## the reaction Ru(C6H6)(tmm)* → Ru(C6H6)* + tmm* on Ru(0001) precovered with 7.5 NH per nm², 1.59 nm² cell, tmm: trimethylenemethane
r²SCAN+rVV10//rev-vdW-DF2 results
remark: the same calculation in rev-vdW-DF2 missed its lab check on clean surfaces' barriers; the layer has a lower arrangement that the search missed; the barrier may be too high, as the path starts above the reactants' lowest state; the clean surface's value is doubtful; it binds differently on the clean surface
transition-state energy relative to that on the clean surface, both referenced to the gas phase: 1.11 eV

## reaction Ir(EtCp)(chd)* → Ir(EtCp)* + chd* on Ir(211) precovered with 7.7 CO per nm², 1.82 nm² cell, chd: 1,3-cyclohexadiene
RPBE//rev-vdW-DF2 results
remark: the barrier may be far too high, as the path may not begin at the reactant's lowest pose; the saddle has no imaginary mode on a rigid slab; the clean surface's value is doubtful
transition-state energy relative to that on the clean surface, both referenced to the gas phase: 5.00 eV